La substituting for Si near the interface of SiO2 on Si3N4, 1.8 Å into the amorphous SiO2 from interface 2, at a site bonded to 1 N + 3 O
functional: HISS
remark: one site in one model; shallow levels aren't counted
q(E_F = E_VBM), a-Si3N4: 0.00 e
stable charge state with the Fermi level at the conduction band minimum of a-Si3N4: -1 e